Crystal; Space group; System; Method; Result
CsNdTe2; R-3m; electrons; r2SCAN with spin–orbit coupling; "S at carrier concentration 1e+18 cm⁻³ and T = 300 K -520 μV/K; S at carrier concentration 1e+19 cm⁻³ and T = 300 K -324 μV/K; S at carrier concentration 1e+20 cm⁻³ and T = 300 K -144 μV/K; S at carrier concentration 1e+21 cm⁻³ and T = 300 K -41 μV/K"
brownmillerite Sr2In2O5; #46; -; DFT (r2SCAN); "% change in a per 1% change in cell volume 0.36; percent change in lattice parameter b per 1% change in volume 0.28; relative change in cell parameter c (%) for a relative volume change of 1% 0.36"
ZnO; -; hole-type charge carriers; PBEsol on HSE06 bands with spin–orbit coupling; "conductivity effective mass at 300 K 2.0 m_0; total density-of-states effective mass at 300 K 2.4 m_0; effective DOS at 300 K 9.3 ×10¹⁹ per cm³; S (model, 1e18 cm⁻³, 300 K) 590 μV/K; electronic contribution to the dielectric constant 4.10; low-frequency dielectric constant ε(0) 9.2"
cubic ZrOS; -; for T = 600 K; DFT (r2SCAN); "cubic anharmonic force as a percentage of the harmonic force at classical thermal displacements 19; percentage contribution of four-phonon processes to the scattering of heat-carrying phonons 6; 100 × κ_C/(κ_P + κ_C) 6"